Computed values

compound & functional & pressure shift rate of the highest-frequency vibrational mode [cm-1/GPa] & Grüneisen parameter γ_i of the highest-wavenumber mode & lowest mode Grüneisen parameter γ_i, excluding modes below 50 cm-1 & K_0 [GPa] \\
\hline
monoclinic silver(II) oxide & r2SCAN & 1.0 & 0.14 & -0.4 & 73 \\